{"formula": "Sn2InPd2RhY3 (010)", "sg": "Amm2, orthorhombic", "case": "19.9 Å thin film", "xc": "vdW-DF-cx", "remark": "doubtful", "electronic density of states near the Fermi level (within about 0.2 eV) [states/eV per atom]": 0.479}
{"formula": "Ni3Ta", "sg": "P63/mmc, hexagonal", "xc": "LDA (VWN)", "electronic density of states near the Fermi level (within about 0.2 eV) [states/eV per atom]": 0.510}
{"formula": "In3RhIr2Mg3 (10-10)", "sg": "P-62m, hexagonal", "case": "6.6 Å thin film", "xc": "LDA", "electronic density of states near the Fermi level (within about 0.2 eV) [states/eV per atom]": 0.442}
{"formula": "Mo4TaTi (010)", "sg": "Cmmm, orthorhombic", "case": "9.5 Å thin film", "xc": "HSE06", "electronic density of states near the Fermi level (within about 0.2 eV) [states/eV per atom]": 1.286}